First-principles data

reaction TiCpCl2* → TiCl2* + (Cp)* on Al-terminated Al3Ti(110); rev-vdW-DF2 (remark: DFT didn't follow the whole path; an earlier saddle may be higher); stretched Ti-C bond length in the TS geometry (bond breaking) 3.95 Å; abs(ν_imag) at the TS, rigid slab 66 cm⁻¹; Q_ads^TS (Bader, net) -1.15 e; ZPE correction to E_a,fwd -0.07 eV
LuNi4B (space group P6/mmm); HSE06 (remark: not checked against measurements; this method has a lower state, which isn't used); ρλ along the a axis at constant λ 25.5 ×10⁻¹⁶ Ω m²; c-axis ρ₀λ figure of merit in the constant-mean-free-path approximation 9.40 ×10⁻¹⁶ Ω m²; direction-averaged ρ₀λ product (constant mean free path approximation) 16.2 ×10⁻¹⁶ Ω m²
amorphous-phase La2Si2O7, reaction Si-O + H2O → Si-OH + H-O of one molecule with one Si-O bond, at one typical 1.59 Å bond of the attacked SiO4 unit, leaving O shared by 1 Si and 2 La, its other bonds at 95° and 119° to this one; PBE0-D3(BJ) on r²SCAN+rVV10 geometries (remark: barely checked against measurements; a learned potential made the glass; other bonds change too; probably about 0.2 eV too low, to judge by coupled cluster on molecules; the search is unsure in glasses with a metal; the attacked bond doesn't fully break); barrier height ΔE‡ relative to the infinitely separated molecule and glass 1.15 eV; barrier height from the molecule's lowest-energy configuration adjacent to the bond 0.95 eV
decomposition of adsorbed SiFI2 to adsorbed SiI2 and adsorbed F on the silicon-terminated (10-11) face of hexagonal MoSi2; optB88-vdW//rev-vdW-DF2 (remark: not checked against measurements; an adsorbate has partly split; the surface itself rearranges); energy change of the surface reaction, each species adsorbed on its own -0.29 eV
metathesis reaction Ti(CH3)Cl3 + AlH3 → TiHCl3 + AlH2(CH3) in the gas phase; transition-state theory with Eckart tunneling on ωB97M-V//ωB97X-D3(BJ) (remark: not checked against measurements; a lower saddle may exist; overstated, as the saddle lies below the reactants); log10 of the bimolecular rate constant in cm³/(molecule·s) at 100 °C (high-pressure limit) -14.3; log10 of the bimolecular rate constant in cm³/(molecule·s) at 200 °C (high-pressure limit) -14.2; log10 of the bimolecular rate constant in cm³/(molecule·s) at 300 °C (high-pressure limit) -14.0; log10 of the bimolecular rate constant in cm³/(molecule·s) at 400 °C (high-pressure limit) -13.9
SiH3(NEt2) adsorbed on bare Ru(0001), coverage 0.99 per nm², reacted: split into SiC4H10N (on Ru) and 3 × H (on Ru), 2 Si-H and 1 C-H bonds opened; vdW-DF2; shortest bond from adsorbate Si to surface Ru 2.39 Å
gaseous SnMe3(SiCl3), name: trimethyl(trichlorosilyl)tin; ωB97X-D3(BJ); ZPE 3.132 eV
amorphous InGaZnO4 quenched at 3 K/ps, O atom (bonded to 3 In and 1 Zn at 1.95 to 2.32 Å), pristine structure from quench run 2; HSE06 on r²SCAN geometries (remark: such values missed their lab check; a learned potential made the glass); oxygen-17 quadrupolar coupling C_Q 1.33 MHz
α-cristobalite SiO2(101) with 4.9 single silanols per nm², C atom (in C10H23MoN3; bonded to N and 3 C; one of 2 alike) of the adsorbed product of the step O-Mo(NtBu)2(NMe2)* + O → O-Mo(NtBu)2(NMeCH2)* + OH (earlier: Mo(NtBu)2(NMe2)2 binds at O-H and loses NMe2 as HNMe2), coverage 0.61 per nm²; HSE06 ΔSCF on r²SCAN+rVV10 geometries (remark: its lab check passed, but had no case like this; the product may have lower forms); C 1s core ionization energy (relative to the vacuum level of the surface with no adsorbate, calibrated using one experimental peak) 291.22 eV
CuCl2 in its bulk form (space group C2/m), etch reaction CuCl2(s) + 2 HCOOH(g) → Cu(HCOO)2(g) + 2 HCl(g); rev-vdW-DF2//r²SCAN+rVV10 (remark: only r2SCAN+rVV10 has a lab check's verdict); overall energy of reaction per atom etched 1.98 eV
the gas-phase ion-pair formation e⁻ + MoCp2Cl2 → MoCpCl2⁺ + Cp⁻ + e⁻; PBE0-D3(BJ)//ωB97X-D3(BJ) (remark: not checked against measurements); thermodynamic threshold (T = 0 K) 7.94 eV
the gas-phase dissociative ionization e⁻ + SiMe2(NHMe) → SiMe2 + NHMe⁺ (rearranged) + 2 e⁻; r²SCAN-D4//ωB97X-D3(BJ) (remark: not checked against measurements); thermodynamic threshold (T = 0 K) 9.45 eV